compound  space group  case  functional  net spin on the atom (in its Voronoi cell) [electrons]
diamond cubic Si  Fd3̄m  Feᵢ center, charge +1, spin 3/2, about C3v symmetry, nucleus: Si with 4 Si at 2.33 to 2.39 Å and 1 Fe at 2.47 Å, 2.47 Å from the atom with the most spin  DD-PBE0 on HSE06 geometries  0.029